Computed values

Formula, Space group, Case, Method, Remark, Lowest zone-centre optic mode frequency (negative when imaginary) [cm^-1]
CsCl-type AlSc, -, (001) plane strained biaxially by -1.5%, DFT-LDA, "doubtful: differences from other cells or methods may come from unequal k-meshes, smearings or other settings", 298.1
NaLiC2, Imm2, -, r2SCAN+D3(BJ), -, 174.3